Simulation summary

Task: estimate the r2SCAN+rVV10 result for ZnEt2 adsorbed on chlorinated α-Al2O3(0001), with 5.1 terminal Cl and 5.1 bridging OH per nm² (coverage 0.73 per nm², intact).
Answer: distortion energy of the surface on adsorption 0.00 eV, ΔE_def of the adsorbate 0.00 eV, interaction term of the adsorption energy, with adsorbate and surface in their deformed geometries -0.34 eV and change in nonlocal dispersion energy on adsorption -0.25 eV

Task: estimate the r2SCAN+rVV10 result for adsorbed triethylgallium on an adsorbate-free Ta(110) surface (adsorbed as the whole molecule, 0.81 per square nanometre) (remark: at best metastable, as a reacted form is lower in r2SCAN+rVV10).
Answer: distortion energy of the surface on adsorption 0.49 eV, ΔE_def of the adsorbate 2.09 eV, interaction term of the adsorption energy, with adsorbate and surface in their deformed geometries -5.18 eV and change in nonlocal dispersion energy on adsorption -0.73 eV

Task: estimate the r2SCAN+rVV10 result for atomic Cl adsorbed on bare diamond(100), with symmetric dimers (2×1) (coverage 0.99 per nm²).
Answer: distortion energy of the surface on adsorption 0.35 eV and interaction term of the adsorption energy, with adsorbate and surface in their deformed geometries -3.68 eV

Task: estimate the r2SCAN+rVV10 result for Ru(EtCp)2 adsorbed on bare GaAs(110) (adsorbed as the whole molecule, 0.74 per square nanometre).
Answer: distortion energy of the surface on adsorption 0.08 eV, ΔE_def of the adsorbate 0.07 eV, interaction term of the adsorption energy, with adsorbate and surface in their deformed geometries -1.00 eV and change in nonlocal dispersion energy on adsorption -0.61 eV

Task: estimate the r2SCAN+rVV10 result for O3 on clean tetragonal SrTiO3(001) with an outermost SrO layer (adsorbed as the whole molecule, 0.83 per square nanometre) (remark: the real surface's reconstruction is left out; at best metastable, as a reacted form is lower in r2SCAN+rVV10).
Answer: distortion energy of the surface on adsorption 1.10 eV, ΔE_def of the adsorbate 0.36 eV, interaction term of the adsorption energy, with adsorbate and surface in their deformed geometries -3.03 eV, change in nonlocal dispersion energy on adsorption -0.14 eV, adsorption ΔZPE 0.02 eV and highest harmonic wavenumber of the adsorbate 1054 cm^-1

Task: estimate the r2SCAN+rVV10 result for Si2Cl6 on θ-TaN(0001), clean Ta-terminated slab (adsorbed as the whole molecule, 1.12 per square nanometre) (remark: the surface is metastable, as it has a lower form; at best metastable, as a reacted form is lower in r2SCAN+rVV10).
Answer: distortion energy of the surface on adsorption 0.09 eV, ΔE_def of the adsorbate 0.04 eV, interaction term of the adsorption energy, with adsorbate and surface in their deformed geometries -1.00 eV and change in nonlocal dispersion energy on adsorption -0.61 eV

Task: estimate the r2SCAN+rVV10 result for RuO4 bound to hydroxylated bixbyite-phase In2O3(111), areal density of bridging OH 3.4/nm² (adsorbed as the whole molecule, 0.56 per square nanometre).
Answer: distortion energy of the surface on adsorption 0.10 eV, ΔE_def of the adsorbate 0.36 eV, interaction term of the adsorption energy, with adsorbate and surface in their deformed geometries -1.56 eV, change in nonlocal dispersion energy on adsorption -0.38 eV, adsorption ΔZPE 0.02 eV and highest harmonic wavenumber of the adsorbate 943 cm^-1

Q: What does r2SCAN+rVV10 give for hydroxylated monoclinic ZrO2(001) (7.5 bridging OH per nm²) with adsorbed CH4 (adsorbed as the whole molecule, 0.93 per square nanometre)?
A: The distortion energy of the surface on adsorption is 0.00 eV, the ΔE_def of the adsorbate is 0.00 eV, the interaction term of the adsorption energy, with adsorbate and surface in their deformed geometries is -0.23 eV, the change in nonlocal dispersion energy on adsorption is -0.13 eV, the adsorption ΔZPE is 0.03 eV and the highest harmonic wavenumber of the adsorbate is 3147 cm^-1.

Task: estimate the r2SCAN+rVV10 result for SiH3(NMe2) adsorbed on α-cristobalite SiO2(101) with 4.9 Cl per nm² (adsorbed as the whole molecule, 0.61 per square nanometre).
Answer: distortion energy of the surface on adsorption 0.00 eV, ΔE_def of the adsorbate 0.01 eV, interaction term of the adsorption energy, with adsorbate and surface in their deformed geometries -0.37 eV and change in nonlocal dispersion energy on adsorption -0.25 eV

Task: estimate the r2SCAN+rVV10 result for the OH/GaP(110) adsorption system with a bare substrate (adsorbed as the whole molecule, 0.80 per square nanometre).
Answer: distortion energy of the surface on adsorption 1.17 eV, ΔE_def of the adsorbate 0.00 eV, interaction term of the adsorption energy, with adsorbate and surface in their deformed geometries -3.71 eV, change in nonlocal dispersion energy on adsorption -0.08 eV, adsorption ΔZPE 0.13 eV and highest harmonic wavenumber of the adsorbate 3769 cm^-1

Task: estimate the r2SCAN+rVV10 result for octafluorocyclobutane adsorbed on hydroxylated β-Ga2O3(010), with 5.8 terminal OH and 5.8 bridging OH per nm² (adsorbed as the whole molecule, 0.73 per square nanometre).
Answer: distortion energy of the surface on adsorption 0.01 eV, ΔE_def of the adsorbate 0.01 eV, interaction term of the adsorption energy, with adsorbate and surface in their deformed geometries -0.61 eV and change in nonlocal dispersion energy on adsorption -0.37 eV

Q: What does r2SCAN+rVV10 give for MoO2Cl2 adsorbed on monolayer MoSe2 (freestanding) (adsorbed as the whole molecule, 0.66 per square nanometre)?
A: The distortion energy of the surface on adsorption is 0.00 eV, the ΔE_def of the adsorbate is 0.01 eV, the interaction term of the adsorption energy, with adsorbate and surface in their deformed geometries is -0.44 eV, the change in nonlocal dispersion energy on adsorption is -0.31 eV, the adsorption ΔZPE is 0.01 eV and the highest harmonic wavenumber of the adsorbate is 1029 cm^-1.

Task: estimate the r2SCAN+rVV10 result for aniline adsorbed on clean ZrN(100) (adsorbed as the whole molecule, 0.73 per square nanometre).
Answer: distortion energy of the surface on adsorption 0.22 eV, ΔE_def of the adsorbate 0.10 eV, interaction term of the adsorption energy, with adsorbate and surface in their deformed geometries -2.00 eV and change in nonlocal dispersion energy on adsorption -0.61 eV

Q: What does r2SCAN+rVV10 give for CF2 adsorbed on Si(100)-(2×1), with one Br on each dimer atom (coverage 0.85 per nm², intact) (remark: at best metastable, as a reacted form is lower in r2SCAN+rVV10)?
A: The distortion energy of the surface on adsorption is 0.00 eV, the ΔE_def of the adsorbate is 0.00 eV, the interaction term of the adsorption energy, with adsorbate and surface in their deformed geometries is -0.17 eV, the change in nonlocal dispersion energy on adsorption is -0.10 eV, the adsorption ΔZPE is 0.02 eV and the highest harmonic wavenumber of the adsorbate is 1205 cm^-1.

Task: estimate the r2SCAN+rVV10 result for aniline adsorbed on bare amorphous HfO2 (coverage 0.84 per nm², intact) (remark: one small patch, and a learned potential made the glass).
Answer: distortion energy of the surface on adsorption 0.30 eV, ΔE_def of the adsorbate 0.07 eV, interaction term of the adsorption energy, with adsorbate and surface in their deformed geometries -2.50 eV and change in nonlocal dispersion energy on adsorption -0.55 eV

Task: estimate the r2SCAN+rVV10 result for CF4 over fluorinated rutile TiO2(110) bearing F at 5.2 nm⁻² in terminal and 5.2 nm⁻² in bridging sites (adsorbed as the whole molecule, 0.87 per square nanometre) (remark: the surface is metastable, as it has a lower form).
Answer: distortion energy of the surface on adsorption 0.00 eV, ΔE_def of the adsorbate 0.00 eV, interaction term of the adsorption energy, with adsorbate and surface in their deformed geometries -0.22 eV, change in nonlocal dispersion energy on adsorption -0.16 eV, adsorption ΔZPE 0.01 eV and highest harmonic wavenumber of the adsorbate 1249 cm^-1